Simulation summary

We ran r2SCAN+D3(BJ) on Au2 Ga2 S3 Se1 [P3m1] (external pressure of 3 GPa) (remark: without LO-TO splitting) and found that its highest phonon wavenumber at q = 0 (without LO–TO splitting) is 354 cm-1.
When SrMg2AsP [P3m1] (1 + 1 superlattice) is calculated with GLLB-SC, the m_h* (harmonic average over directions) is 0.378 m_e.
When AgSi2P3 [Imm2] is calculated with PET-OMat-S+D3(BJ) (machine-learned potential), the volume per atom is 19 A^3/atom.
When RbC2N2Br [C2/m] (-1.5% biaxial strain in the (001) plane) is calculated with GGA-PBEsol, the minimum optical phonon frequency ω_min at the Γ point (imaginary modes negative) is -93.97 cm-1, the direction-averaged optical dielectric constant is 2.296 and the isotropically averaged refractive index n(λ → ∞) is 1.515.
When AgMgCuSe2 [P2/c] is calculated with LDA, the computed band gap E_g is 1.0 eV.
When Ni2 Pd1 S4 [Cmmm] is calculated with GGA-PBEsol, the isotropic aggregate V_S is 2.606 km/s and the Debye temperature from elastic constants is 352.2 K.
We ran GGA-PBEsol on Hf1 N3 Na1 Zr1 [C2/m] (remark: doubtful) and found that its m_h* (harmonic average over directions) is 0.463 m_e.
We ran GGA-PBEsol on Cs1 Li2 Rb1 Te2 [P4mm] (same cell size and shape as CsRbLi2Se2) (remark: without LO-TO splitting) and found that its highest phonon wavenumber at q = 0 (without LO–TO splitting) is 375 cm-1.
When Li1 Sb3 Si2 [Imm2] is calculated with HSE (remark: without LO-TO splitting), the highest phonon wavenumber at q = 0 (without LO–TO splitting) is 403 cm-1.
When Cu4 K3 O4 Rb1 [Imm2] is calculated with HSE, the maximum zone-centre phonon frequency ω_max of the modelled cell is 622.0 cm-1 and the mixing energy relative to KCuO and RbCuO in the Cmcm structure is 4.049 meV per atom.
We ran PET-OMat-S (machine-learned potential) on Bi1 Pb2 Sr1 [P4/mmm] (ε_biax = +1.6% in the (110) plane, all other strains zero) and found that its E_strain is 3.975 meV per atom and its mean in-plane stress σ_∥ (positive = tensile) is 1.156 GPa.
When C40 CrSi2 [P6222] (-1% equibiaxial strain in (0001)) is calculated with HSE, the strain along the (0001) plane normal is 0.528 %.
We ran MACE-MPA-0 (machine-learned potential) on Ba1 H8 Pd1 Pt1 Sr1 [Cm] and found that its volume per atom is 14 A^3/atom.
When Cd2 Hg1 Mg1 Se4 [Pmm2] is calculated with GGA-PBEsol, the Debye temperature from elastic constants is 179.1 K.
We ran PBEsol+DMFT on Nb2 Ni1 Ru1 [P4/mmm] and found that its largest long-lived d-shell local moment in the paramagnetic state is 0.102 Bohr magnetons, its largest instantaneous d-shell magnetic moment is 1.733 Bohr magnetons and its effective mass enhancement is 1.208.
We ran r2SCAN+D3(BJ) on F1 In1 Mo1 O4 [C2/m] and found that its CBM effective mass is 2.60 m_e.
We ran GGA-PBEsol on As5 In8 Sb3 [R3m] (remark: without LO-TO splitting) and found that its highest phonon wavenumber at q = 0 (without LO–TO splitting) is 211 cm-1.
We ran r²SCAN on Fe2 Ga3 Mn3 Ni3 Ru1 [Imm2] and found that its volume per atom is 12 A^3/atom.
We ran HSE on Al1 H1 Na1 Sb1 [P63mc] and found that its computed band gap E_g is 2.2 eV.
We ran PET-OMat-S (machine-learned potential) on Ti2Pd2GeSi [R3m] and found that its K_0 is 146 GPa.
When Ag1 Cu1 O4 Sr2 [C2/m] is calculated with MACE-MPA-0 (machine-learned potential) (remark: doubtful: the cell is unstable against strain in DFT), the G_Hill is 30.31 GPa, the polycrystalline Young's modulus (Hill) is 80.95 GPa, the ν (Hill average) is 0.335, the isotropic aggregate V_P is 4.690 km/s, the isotropic aggregate V_S is 2.335 km/s and the Debye temperature from elastic constants is 314.0 K.
We ran r2SCAN+D3(BJ) on In1 S3 Sb1 [Cmc21] and found that its d_max from S to its first coordination shell is 2.999 Å.
When N3 Ru1 Ta1 V1 [P3] is calculated with MS2 (remark: doubtful: it includes the strain energy of another functional's geometry), the formation energy is -0.5 eV per atom.
We ran HSE on Ca1 Hf2 Pt2 [I4/mmm] and found that its density of electronic states g(E) within roughly 0.2 eV on either side of the Fermi level is 0.332 states/eV per atom, its G_Hill is 42.51 GPa, its polycrystalline Young's modulus (Hill) is 113.7 GPa, its single-crystal elastic constant C11 is 190.9 GPa, its single-crystal elastic constant C12 is 79.61 GPa and its single-crystal elastic constant C13 is 91.05 GPa.
We ran r²SCAN on C1 Ge5 [P21] (uniaxial [010] strain of +4.5%) and found that its volume per atom is 17 A^3/atom.
When face-centered cubic Ir (+1.6% equibiaxial strain in (111)) is calculated with vdW-DF2, the basal-plane ρλ is 3.908 10⁻¹⁶ Ω m², the out-of-plane (c-axis) ρλ product is 4.102 10⁻¹⁶ Ω m², the E_strain is 13.19 meV per atom and the mean in-plane stress σ_∥ (positive = tensile) is 8.122 GPa.
We ran r2SCAN-L on In1 Y2 Zn1 [Amm2] and found that its density of electronic states g(E) within roughly 0.2 eV on either side of the Fermi level is 0.962 states/eV per atom and its average v_F is 2.909 10⁵ m/s.
We ran SevenNet-0 (machine-learned potential) on Sb3AlN3P [P3m1] (on the lattice of In3AlN3P) (remark: without LO-TO splitting) and found that its highest phonon wavenumber at q = 0 (without LO–TO splitting) is 600 cm-1.
We ran r²SCAN on Mo1 Si6 V1 W1 [Fmm2] and found that its intrinsic resistivity at 300 K is 22 uOhm cm.
When Mg2Cd2Te3S [Pm] is calculated with HSE, the m_h* (harmonic average over directions) is 0.344 m_e.
We ran GGA-PBEsol on Ruddlesden-Popper Ba2SnO4 [I4/mmm] (-0.8% equibiaxial strain in (001)) (remark: without LO-TO splitting) and found that its highest phonon wavenumber at q = 0 (without LO–TO splitting) is 631 cm-1.
We ran HSE12 on Al3 Cu1 Ru2 [P4/mmm] and found that its single-crystal elastic constant C33 is 329.5 GPa, its single-crystal elastic constant C44 is 104.7 GPa, its ν (Hill average) is 0.242, its isotropic aggregate V_P is 6.740 km/s, its isotropic aggregate V_S is 3.932 km/s and its Debye temperature from elastic constants is 550.1 K.